## amorphous Ga-Zn oxide (Ga:Zn = 1:1), O atom (bonded to 2 Ga and 1 Zn; 3.61 Å from the defect) at an O vacancy (charge +2; the missing O was bonded to 2 Ga and 1 Zn; nearest metals Ga at 1.6 Å, Ga at 2.0 Å, Zn at 2.0 Å, Zn at 3.0 Å and Zn at 3.4 Å)
r2SCAN meta-GGA results
remark: not checked against measurements; a learned potential made the glass; includes a lasting rearrangement of the glass; without the cell's charged background, about 0.2 eV higher per unit of positive charge; with the core hole its sign may differ
O 1s BE shift (initial state only) vs. mean O BE of the defect-free film: 0.05 eV
defect-induced initial-state shift in the O 1s binding energy of the same atom: 0.02 eV

## non-crystalline In–Ga–Zn oxide with [In]:[Ga]:[Zn] = 1:3:6, O atom (bonded to 2 Ga and 1 Zn; 3.53 Å from the defect) at interstitial H (charge -1; as H on metal; nearest metals Zn at 1.7 Å, Ga at 1.9 Å, Ga at 2.8 Å, In at 2.8 Å and Zn at 2.9 Å)
r2SCAN meta-GGA results
remark: not checked against measurements; a learned potential made the glass; usually not the lowest form at this charge; without the cell's charged background, about 0.2 eV higher per unit of positive charge; with the core hole its sign may differ
O 1s BE shift (initial state only) vs. mean O BE of the defect-free film: 0.20 eV
defect-induced initial-state shift in the O 1s binding energy of the same atom: -0.20 eV

## a-GaZnO (Ga:Zn = 5:1), O atom (of a hydroxyl; neighbours Ga at 1.92 Å (which has 5 O), Zn at 2.04 Å (5 O); H at 0.963 Å; 0.96 Å from the defect) at interstitial H (charge -1; as a hydroxyl; nearest metals Zn at 2.5 Å, Ga at 2.5 Å, Ga at 2.5 Å, Ga at 2.6 Å and Ga at 2.8 Å)
r2SCAN meta-GGA results
remark: not checked against measurements; a learned potential made the glass; metals trap two of the electrons; includes a lasting rearrangement of the glass; without the cell's charged background, about 0.2 eV higher per unit of positive charge; with the core hole its sign may differ
O 1s BE shift (initial state only) vs. mean O BE of the defect-free film: 0.26 eV
defect-induced initial-state shift in the O 1s binding energy of the same atom: 0.46 eV

## non-crystalline In–Ga–Zn oxide with [In]:[Ga]:[Zn] = 1:3:2, O atom (bonded to 2 Ga and 1 Zn; 3.83 Å from the defect) at an O vacancy with one H 3.6 Å away (charge -1; as H on metal; the missing O was bonded to 1 Ga and 3 Zn; the metals nearest to the vacant site are Zn at 1.2 Å, Ga at 1.6 Å, Zn at 2.4 Å, Ga at 3.0 Å and Ga at 3.5 Å)
r2SCAN meta-GGA results
remark: not checked against measurements; a learned potential made the glass; metals trap two of the electrons, and in HSE06 such forms are almost never as stable as charge +1; without the cell's charged background, about 0.2 eV higher per unit of positive charge; with the core hole its sign may differ
O 1s BE shift (initial state only) vs. mean O BE of the defect-free film: -0.14 eV
defect-induced initial-state shift in the O 1s binding energy of the same atom: 0.02 eV

## non-crystalline In–Ga–Zn oxide with [In]:[Ga]:[Zn] = 2:3:1, O atom (bonded to 1 Ga and 2 Zn; to 1 Ga and 3 Zn without the defect; 3.34 Å from the defect) at an O vacancy (charge +2; the missing O was bonded to 1 In and 2 Ga; nearest metals Ga at 2.4 Å, In at 2.5 Å, Ga at 3.4 Å, In at 3.4 Å and Ga at 3.4 Å)
r2SCAN meta-GGA results
remark: not checked against measurements; a learned potential made the glass; includes a lasting rearrangement of the glass; without the cell's charged background, about 0.2 eV higher per unit of positive charge; with the core hole its sign may differ
O 1s BE shift (initial state only) vs. mean O BE of the defect-free film: -0.11 eV
defect-induced initial-state shift in the O 1s binding energy of the same atom: -0.47 eV

## a-GaZnO (Ga:Zn = 1:2), O atom (bonded to 1 Ga and 3 Zn; 3.28 Å from the defect) at an O vacancy (charge +2; the missing O was bonded to 1 Ga and 3 Zn; nearest metals Ga at 2.1 Å, Zn at 2.4 Å, Zn at 2.4 Å, Zn at 2.6 Å and Zn at 3.3 Å)
r2SCAN meta-GGA results
remark: not checked against measurements; a learned potential made the glass; includes a lasting rearrangement of the glass; without the cell's charged background, about 0.2 eV higher per unit of positive charge; with the core hole its sign may differ
O 1s BE shift (initial state only) vs. mean O BE of the defect-free film: 0.10 eV
defect-induced initial-state shift in the O 1s binding energy of the same atom: -0.16 eV

## Ga2O3 in the amorphous state, O atom (bonded to 3 Ga; 2.95 Å from the defect) at an O vacancy holding two H (charge +2; as one H on metal and a hydroxyl; the missing O was bonded to 3 Ga; nearest metals Ga at 1.8 Å, Ga at 1.8 Å, Ga at 2.3 Å, Ga at 2.9 Å and Ga at 3.3 Å)
r2SCAN meta-GGA results
remark: not checked against measurements; a learned potential made the glass; without the cell's charged background, about 0.2 eV higher per unit of positive charge; with the core hole its sign may differ
O 1s BE shift (initial state only) vs. mean O BE of the defect-free film: -0.29 eV
defect-induced initial-state shift in the O 1s binding energy of the same atom: 0.66 eV

## non-crystalline In–Ga–Zn oxide with [In]:[Ga]:[Zn] = 5:1:3, O atom (bonded to 3 In and 1 Zn; to 4 In and 1 Zn without the defect; 3.01 Å from the defect) at an O vacancy (charge 0; the missing O was bonded to 2 In and 2 Zn; nearest metals Zn at 1.5 Å, In at 1.9 Å, In at 2.0 Å, Zn at 2.9 Å and Zn at 3.5 Å)
r2SCAN meta-GGA results
remark: not checked against measurements; a learned potential made the glass; the structure isn't a minimum in HSE06; with the core hole its sign may differ
O 1s BE shift (initial state only) vs. mean O BE of the defect-free film: -0.14 eV
defect-induced initial-state shift in the O 1s binding energy of the same atom: 0.06 eV

## a-InZnO (In:Zn = 1:5), O atom (bonded to 4 Zn; 3.27 Å from the defect) at an O vacancy with one H 2.7 Å away (charge -1; as H on metal; the missing O was bonded to 4 Zn; the metals nearest to the vacant site are Zn at 1.6 Å, Zn at 1.7 Å, Zn at 1.7 Å, Zn at 2.8 Å and Zn at 3.1 Å)
r2SCAN meta-GGA results
remark: not checked against measurements; a learned potential made the glass; metals trap two of the electrons, and in HSE06 such forms are almost never as stable as charge +1; without the cell's charged background, about 0.2 eV higher per unit of positive charge; with the core hole its sign may differ
O 1s BE shift (initial state only) vs. mean O BE of the defect-free film: 0.09 eV
defect-induced initial-state shift in the O 1s binding energy of the same atom: -0.09 eV

## non-crystalline In–Ga–Zn oxide with [In]:[Ga]:[Zn] = 2:1:2, O atom (bonded to 2 In and 1 Zn; 2.98 Å from the defect) at an O vacancy holding one H (charge -1; as H on metal; the missing O was bonded to 3 In and 1 Zn; nearest metals In at 1.8 Å, In at 2.2 Å, Zn at 2.2 Å, In at 2.3 Å and Zn at 3.7 Å)
r2SCAN meta-GGA results
remark: not checked against measurements; a learned potential made the glass; it may ionize in a larger cell; metals trap two of the electrons, and in HSE06 such forms are almost never as stable as charge +1; without the cell's charged background, about 0.2 eV higher per unit of positive charge; with the core hole its sign may differ
O 1s BE shift (initial state only) vs. mean O BE of the defect-free film: -0.16 eV
defect-induced initial-state shift in the O 1s binding energy of the same atom: 0.14 eV

## amorphous InGaZnO4 quenched at 270 K/ps, O atom (bonded to 2 Ga; 3.70 Å from the defect) at an O vacancy with one H 2.7 Å away (charge -1; as H on metal; the missing O was bonded to 1 In, 1 Ga and 1 Zn; the metals nearest to the vacant site are In at 1.3 Å, Ga at 1.6 Å, Zn at 2.7 Å, In at 3.1 Å and Ga at 3.4 Å)
r2SCAN meta-GGA results
remark: not checked against measurements; a learned potential made the glass; metals trap two of the electrons, and in HSE06 such forms are almost never as stable as charge +1; without the cell's charged background, about 0.2 eV higher per unit of positive charge; with the core hole its sign may differ
O 1s BE shift (initial state only) vs. mean O BE of the defect-free film: -0.25 eV
defect-induced initial-state shift in the O 1s binding energy of the same atom: 0.05 eV

## amorphous Ga-Zn oxide (Ga:Zn = 2:1), O atom (bonded to 2 Ga and 1 Zn; 3.51 Å from the defect) at an O vacancy (charge +2; the missing O was bonded to 3 Ga; nearest metals Ga at 2.5 Å, Ga at 3.3 Å, Zn at 3.3 Å, Zn at 3.4 Å and Ga at 3.5 Å)
r2SCAN meta-GGA results
remark: not checked against measurements; a learned potential made the glass; includes a lasting rearrangement of the glass; without the cell's charged background, about 0.2 eV higher per unit of positive charge; with the core hole its sign may differ
O 1s BE shift (initial state only) vs. mean O BE of the defect-free film: 0.39 eV
defect-induced initial-state shift in the O 1s binding energy of the same atom: 0.14 eV

## non-crystalline In–Ga–Zn oxide with [In]:[Ga]:[Zn] = 1:1:2, O atom (bonded to 2 In, 1 Ga and 1 Zn; 3.59 Å from the defect) at interstitial H (charge -1; as a hydroxyl; nearest metals Zn at 2.5 Å, Zn at 2.6 Å, Zn at 2.6 Å, Zn at 2.6 Å and In at 2.7 Å)
r2SCAN meta-GGA results
remark: not checked against measurements; a learned potential made the glass; it may ionize in a larger cell; metals trap two of the electrons, and in HSE06 such forms are almost never as stable as charge +1; includes a lasting rearrangement of the glass; without the cell's charged background, about 0.2 eV higher per unit of positive charge; with the core hole its sign may differ
O 1s BE shift (initial state only) vs. mean O BE of the defect-free film: -0.17 eV
defect-induced initial-state shift in the O 1s binding energy of the same atom: 0.09 eV

## non-crystalline In–Ga–Zn oxide with [In]:[Ga]:[Zn] = 3:1:1, O atom (bonded to 1 In, 1 Ga and 1 Zn; to 2 In, 1 Ga and 1 Zn without the defect; 2.61 Å from the defect) at an O vacancy holding one H (charge -1; as H on metal; the missing O was bonded to 2 In and 2 Zn; nearest metals Zn at 1.7 Å, Zn at 1.9 Å, In at 2.4 Å, Zn at 2.5 Å and Ga at 3.2 Å)
r2SCAN meta-GGA results
remark: not checked against measurements; a learned potential made the glass; it may ionize in a larger cell; metals trap two of the electrons, and in HSE06 such forms are almost never as stable as charge +1; includes a lasting rearrangement of the glass; without the cell's charged background, about 0.2 eV higher per unit of positive charge; with the core hole its sign may differ
O 1s BE shift (initial state only) vs. mean O BE of the defect-free film: 0.17 eV
defect-induced initial-state shift in the O 1s binding energy of the same atom: 0.04 eV

## amorphous In-Ga oxide (In:Ga = 2:1), O atom (bonded to 2 In and 1 Ga; to 3 In and 1 Ga without the defect; 2.71 Å from the defect) at an O vacancy holding one H (charge +1; as H on metal; the missing O was bonded to 2 In and 1 Ga; nearest metals In at 1.9 Å, Ga at 2.0 Å, In at 2.5 Å, In at 3.4 Å and In at 3.4 Å)
r2SCAN meta-GGA results
remark: not checked against measurements; a learned potential made the glass; without the cell's charged background, about 0.2 eV higher per unit of positive charge; with the core hole its sign may differ
O 1s BE shift (initial state only) vs. mean O BE of the defect-free film: -0.27 eV
defect-induced initial-state shift in the O 1s binding energy of the same atom: 0.48 eV

## amorphous In-Zn oxide (In:Zn = 1:1), O atom (bonded to 1 In and 3 Zn; 2.98 Å from the defect) at an O vacancy (charge 0; the missing O was bonded to 1 In and 2 Zn; nearest metals In at 1.2 Å, Zn at 1.8 Å, Zn at 1.8 Å, In at 3.4 Å and Zn at 3.5 Å)
r2SCAN meta-GGA results
remark: not checked against measurements; a learned potential made the glass; with the core hole its sign may differ
O 1s BE shift (initial state only) vs. mean O BE of the defect-free film: -0.32 eV
defect-induced initial-state shift in the O 1s binding energy of the same atom: 0.01 eV

## non-crystalline In–Ga–Zn oxide with [In]:[Ga]:[Zn] = 2:1:3, O atom (bonded to 2 In and 1 Zn; to 3 In and 1 Zn without the defect; 3.31 Å from the defect) at an O vacancy holding one H (charge -1; as H on metal; the missing O was bonded to 2 In and 2 Zn; nearest metals Zn at 1.7 Å, In at 1.8 Å, Zn at 2.0 Å, In at 2.4 Å and In at 3.5 Å)
r2SCAN meta-GGA results
remark: not checked against measurements; a learned potential made the glass; it may ionize in a larger cell; metals trap two of the electrons, and in HSE06 such forms are almost never as stable as charge +1; without the cell's charged background, about 0.2 eV higher per unit of positive charge; with the core hole its sign may differ
O 1s BE shift (initial state only) vs. mean O BE of the defect-free film: -0.65 eV
defect-induced initial-state shift in the O 1s binding energy of the same atom: -0.47 eV

## amorphous In-Ga-Zn oxide (In:Ga:Zn = 1:1:4), O atom (bonded to 1 In and 3 Zn; 3.45 Å from the defect) at an O vacancy holding one H (charge -1; as H on metal; the missing O was bonded to 1 In and 2 Zn; nearest metals Zn at 1.6 Å, Zn at 1.8 Å, In at 1.8 Å, Zn at 2.8 Å and In at 2.9 Å)
r2SCAN meta-GGA results
remark: not checked against measurements; a learned potential made the glass; metals trap two of the electrons, and in HSE06 such forms are almost never as stable as charge +1; without the cell's charged background, about 0.2 eV higher per unit of positive charge; with the core hole its sign may differ
O 1s BE shift (initial state only) vs. mean O BE of the defect-free film: -0.19 eV
defect-induced initial-state shift in the O 1s binding energy of the same atom: -0.11 eV

## non-crystalline In–Ga–Zn oxide with [In]:[Ga]:[Zn] = 3:2:1, O atom (bonded to 2 In and 1 Ga; 2.74 Å from the defect) at interstitial H (charge +1; as a hydroxyl; nearest metals Zn at 2.4 Å, Ga at 2.5 Å, Zn at 2.5 Å, In at 2.9 Å and In at 3.1 Å)
r2SCAN meta-GGA results
remark: not checked against measurements; a learned potential made the glass; without the cell's charged background, about 0.2 eV higher per unit of positive charge; with the core hole its sign may differ
O 1s BE shift (initial state only) vs. mean O BE of the defect-free film: 0.05 eV
defect-induced initial-state shift in the O 1s binding energy of the same atom: -0.05 eV

## a-InZnO (In:Zn = 5:1), O atom (bonded to 3 In; 2.97 Å from the defect) at an O vacancy (charge 0; the missing O was bonded to 3 In; nearest metals In at 1.7 Å, In at 1.8 Å, In at 2.1 Å, In at 3.5 Å and In at 3.8 Å)
r2SCAN meta-GGA results
remark: not checked against measurements; a learned potential made the glass; it may ionize in a larger cell; with the core hole its sign may differ
O 1s BE shift (initial state only) vs. mean O BE of the defect-free film: -0.08 eV
defect-induced initial-state shift in the O 1s binding energy of the same atom: 0.02 eV

## a-InGaO (In:Ga = 1:5), O atom (bonded to 1 In and 2 Ga; 3.60 Å from the defect) at an O vacancy (charge +2; the missing O was bonded to 3 Ga; nearest metals Ga at 1.8 Å, Ga at 2.0 Å, Ga at 2.3 Å, Ga at 2.5 Å and Ga at 3.2 Å)
r2SCAN meta-GGA results
remark: not checked against measurements; a learned potential made the glass; includes a lasting rearrangement of the glass; without the cell's charged background, about 0.2 eV higher per unit of positive charge; with the core hole its sign may differ
O 1s BE shift (initial state only) vs. mean O BE of the defect-free film: 0.49 eV
defect-induced initial-state shift in the O 1s binding energy of the same atom: 0.46 eV

## amorphous In-Ga-Zn oxide (In:Ga:Zn = 1:4:1), O atom (bonded to 1 In, 2 Ga and 1 Zn; 2.61 Å from the defect) at interstitial H (charge -1; as H on metal; nearest metals Zn at 1.8 Å, In at 1.9 Å, Ga at 2.9 Å, Zn at 2.9 Å and In at 3.1 Å)
r2SCAN meta-GGA results
remark: not checked against measurements; a learned potential made the glass; usually not the lowest form at this charge; without the cell's charged background, about 0.2 eV higher per unit of positive charge; with the core hole its sign may differ
O 1s BE shift (initial state only) vs. mean O BE of the defect-free film: -0.26 eV
defect-induced initial-state shift in the O 1s binding energy of the same atom: -0.21 eV

## non-crystalline In–Ga–Zn oxide with [In]:[Ga]:[Zn] = 1:2:1, O atom (bonded to 1 In and 2 Ga; 3.48 Å from the defect) at interstitial H (charge -1; as a hydroxyl; nearest metals Ga at 2.5 Å, Ga at 2.5 Å, Ga at 2.8 Å, In at 2.8 Å and In at 3.0 Å)
r2SCAN meta-GGA results
remark: not checked against measurements; a learned potential made the glass; it may ionize in a larger cell; metals trap two of the electrons, and in HSE06 such forms are almost never as stable as charge +1; includes a lasting rearrangement of the glass; without the cell's charged background, about 0.2 eV higher per unit of positive charge; with the core hole its sign may differ
O 1s BE shift (initial state only) vs. mean O BE of the defect-free film: 0.24 eV
defect-induced initial-state shift in the O 1s binding energy of the same atom: 0.13 eV

## a-InZnO (In:Zn = 2:1), O atom (bonded to 4 In; 2.76 Å from the defect) at an O vacancy with one H 2.7 Å away (charge -1; as H on metal; the missing O was bonded to 3 In and 1 Zn; the metals nearest to the vacant site are In at 1.5 Å, In at 2.1 Å, Zn at 2.2 Å, In at 2.4 Å and In at 3.7 Å)
r2SCAN meta-GGA results
remark: not checked against measurements; a learned potential made the glass; it may ionize in a larger cell; metals trap two of the electrons, and in HSE06 such forms are almost never as stable as charge +1; without the cell's charged background, about 0.2 eV higher per unit of positive charge; with the core hole its sign may differ
O 1s BE shift (initial state only) vs. mean O BE of the defect-free film: -0.06 eV
defect-induced initial-state shift in the O 1s binding energy of the same atom: 0.00 eV

## non-crystalline In–Ga–Zn oxide with [In]:[Ga]:[Zn] = 4:1:1, O atom (bonded to 3 In; 2.61 Å from the defect) at an O vacancy with one H 2.5 Å away (charge -1; as H on metal; the missing O was bonded to 4 In; the metals nearest to the vacant site are In at 1.9 Å, In at 2.0 Å, In at 2.0 Å, In at 2.4 Å and In at 3.7 Å)
r2SCAN meta-GGA results
remark: not checked against measurements; a learned potential made the glass; the structure isn't a minimum in HSE06; it may ionize in a larger cell; metals trap two of the electrons, and in HSE06 such forms are almost never as stable as charge +1; includes a lasting rearrangement of the glass; without the cell's charged background, about 0.2 eV higher per unit of positive charge; with the core hole its sign may differ
O 1s BE shift (initial state only) vs. mean O BE of the defect-free film: -0.24 eV
defect-induced initial-state shift in the O 1s binding energy of the same atom: -0.30 eV

## a-InZnO (In:Zn = 1:2), O atom (bonded to 2 In and 2 Zn; 3.44 Å from the defect) at interstitial H (charge -1; as a hydroxyl; nearest metals In at 2.5 Å, In at 2.6 Å, In at 2.8 Å, In at 2.9 Å and In at 3.3 Å)
r2SCAN meta-GGA results
remark: not checked against measurements; a learned potential made the glass; metals trap two of the electrons, and in HSE06 such forms are almost never as stable as charge +1; includes a lasting rearrangement of the glass; without the cell's charged background, about 0.2 eV higher per unit of positive charge; with the core hole its sign may differ
O 1s BE shift (initial state only) vs. mean O BE of the defect-free film: -0.14 eV
defect-induced initial-state shift in the O 1s binding energy of the same atom: 0.08 eV

## amorphous In-Ga oxide (In:Ga = 3:1), O atom (bonded to 4 In; 3.23 Å from the defect) at interstitial H (charge -1; as a hydroxyl; nearest metals In at 2.3 Å, In at 2.4 Å, In at 2.7 Å, In at 2.9 Å and In at 2.9 Å)
r2SCAN meta-GGA results
remark: not checked against measurements; a learned potential made the glass; metals trap two of the electrons, and in HSE06 such forms are almost never as stable as charge +1; without the cell's charged background, about 0.2 eV higher per unit of positive charge; with the core hole its sign may differ
O 1s BE shift (initial state only) vs. mean O BE of the defect-free film: -0.22 eV
defect-induced initial-state shift in the O 1s binding energy of the same atom: 0.08 eV

## a-InGaO (In:Ga = 1:1), O atom (bonded to 1 In and 2 Ga; 3.99 Å from the defect) at interstitial H (charge +1; as a hydroxyl; nearest metals In at 2.4 Å, Ga at 2.4 Å, Ga at 2.5 Å, In at 2.6 Å and In at 3.8 Å)
r2SCAN meta-GGA results
remark: not checked against measurements; a learned potential made the glass; without the cell's charged background, about 0.2 eV higher per unit of positive charge; with the core hole its sign may differ
O 1s BE shift (initial state only) vs. mean O BE of the defect-free film: 0.73 eV
defect-induced initial-state shift in the O 1s binding energy of the same atom: 0.26 eV